the gas-phase reaction ZrH(NMe2)3 → Zr(NMe2)3 + H; PBE0-D3(BJ); r(Zr-H), leaving ligand, reactant geometry: 1.895 Å; total Wiberg-Mayer bond index to the leaving ligand: 0.79; reciprocal of the compliance constant of the bond that breaks: 138 N/m; total Bader charge of the departing ligand in the reactant complex: -0.60 e; electronic bond dissociation energy without fragment relaxation: 329 kJ mol⁻¹